compound  space group  system  method  remark  result
AlCo2Si2  P-3m1  (10-10) plane strained biaxially by +1.5%, remaining dimensions unchanged  HSE12s  -  density of states within about 0.2 eV of the Fermi level 0.222 states/eV per atom; energy relative to the unstrained cell 8.564 meV/atom; mean in-plane stress, positive in tension 7.524 GPa
MoV  Pm-3m  -  MS2  -  density of states within about 0.2 eV of the Fermi level 0.687 states/eV per atom; mean Fermi velocity 6.576 10⁵ m/s
ZnAu2Hf  Fm-3m  -  HSE06  -  density of states within about 0.2 eV of the Fermi level 0.351 states/eV per atom; mean Fermi velocity 8.472 10⁵ m/s
Ag4PtNb  F-43m  -  r²SCAN-L  -  density of states within about 0.2 eV of the Fermi level 0.755 states/eV per atom
Ni2Sc2Ge  Immm  +3% biaxial strain parallel to (010)  r²SCAN  -  density of states within about 0.2 eV of the Fermi level 0.655 states/eV per atom; energy relative to the unstrained cell 18.80 meV/atom; mean in-plane stress, positive in tension 6.182 GPa
TaPd2Ni  P4/mmm  -2.4% biaxial strain in the (001) plane  LDA  -  density of states within about 0.2 eV of the Fermi level 1.671 states/eV per atom; mean Fermi velocity 1.846 10⁵ m/s; largest spin moment on one atom 0.000 μB; energy relative to the unstrained cell 19.03 meV/atom; mean in-plane stress, positive in tension -9.625 GPa
PdTa  P4/nmm  -3% biaxial strain parallel to (001)  GGA-PBEsol  -  density of states within about 0.2 eV of the Fermi level 0.543 states/eV per atom; energy relative to the unstrained cell 28.57 meV/atom; mean in-plane stress, positive in tension -8.766 GPa
CuCo4Lu5  P4/mmm  -  AM05+SOC  -  density of states within about 0.2 eV of the Fermi level 0.678 states/eV per atom; largest spin moment on one atom 0.562 μB; largest orbital moment on one atom, in size 0.048 μB
ordered BaSr0.5Ca0.5Sb  P-4m2  -  optB88-vdW  doubtful: the average over energy may be far from the value at the Fermi level itself, and can even change the other way  density of states within about 0.2 eV of the Fermi level 1.669 states/eV per atom
Al4Cu2PtIr  P3m1  -  HISS+SOC  -  density of states within about 0.2 eV of the Fermi level 0.223 states/eV per atom
Sb4AlN5  R3m  on the lattice of In4AlN5  r²SCAN  -  density of states within about 0.2 eV of the Fermi level 0.310 states/eV per atom
Sc3PdGa2  P4/mmm  -  GGA-PBEsol  -  density of states within about 0.2 eV of the Fermi level 0.457 states/eV per atom; shear modulus (Hill average) 39.34 GPa; Young's modulus (Hill average) 103.9 GPa; elastic constant C11 123.2 GPa; elastic constant C12 87.49 GPa; elastic constant C13 82.31 GPa
Pt3SeS3Te2  P3m1  +1.2% biaxial strain parallel to (0001)  r²SCAN  -  density of states within about 0.2 eV of the Fermi level 0.365 states/eV per atom
Sc3SbTe2  Immm  -  HISS+SOC  -  density of states within about 0.2 eV of the Fermi level 0.461 states/eV per atom
WNb3C3  R3m  -  GGA-PBEsol  doubtful: the average over energy may be far from the value at the Fermi level itself, and can even change the other way  density of states within about 0.2 eV of the Fermi level 0.376 states/eV per atom
HfCu2  P6/mmm  +1.5% biaxial strain in the (0001) plane  HSEsol  -  density of states within about 0.2 eV of the Fermi level 0.397 states/eV per atom; mean Fermi velocity 5.476 10⁵ m/s; mean in-plane stress, positive in tension 4.505 GPa
IrRuSrSe6  P312  -  GGA-PBEsol  -  density of states within about 0.2 eV of the Fermi level 0.459 states/eV per atom; shear modulus (Hill average) 26.25 GPa; Young's modulus (Hill average) 70.42 GPa; elastic constant C11 136.2 GPa; elastic constant C12 83.49 GPa; elastic constant C13 55.41 GPa
Al2AgAu2Mg  P-3m1  -  r²SCAN  -  density of states within about 0.2 eV of the Fermi level 0.217 states/eV per atom; Drude plasma energy (mean over directions) 7.342 eV; Drude plasma energy (in the basal plane) 7.479 eV; Drude plasma energy (along c) 7.059 eV; resistivity times mean free path, ρλ (mean over directions) 11.46 10⁻¹⁶ Ω m²; resistivity times mean free path, ρλ (in the basal plane) 11.02 10⁻¹⁶ Ω m²
Cr2V  I4/mmm  -  HSE06  -  density of states within about 0.2 eV of the Fermi level 0.367 states/eV per atom; mean Fermi velocity 6.751 10⁵ m/s
CuPt2W  P4/mmm  +1.5% biaxial strain parallel to (100)  GGA-PBEsol  -  density of states within about 0.2 eV of the Fermi level 0.471 states/eV per atom; mean Fermi velocity 5.510 10⁵ m/s; energy relative to the unstrained cell 8.931 meV/atom; mean in-plane stress, positive in tension 6.685 GPa
SnRuGe  F-43m  -  AM05  -  density of states within about 0.2 eV of the Fermi level 0.787 states/eV per atom; mean Fermi velocity 4.756 10⁵ m/s; shear modulus (Hill average) 14.34 GPa; Young's modulus (Hill average) 41.51 GPa; elastic constant C11 158.5 GPa; elastic constant C12 119.4 GPa
AlIn2N2Sb  P3m1  -  SCAN+rVV10  doubtful  density of states within about 0.2 eV of the Fermi level 0.227 states/eV per atom
anti-ReO3-type Na3N  -  -  MN15-L  -  density of states within about 0.2 eV of the Fermi level 0.677 states/eV per atom; mean Fermi velocity 1.301 10⁵ m/s
FeV3Nb2  R-3m  -  SCAN  -  density of states within about 0.2 eV of the Fermi level 0.846 states/eV per atom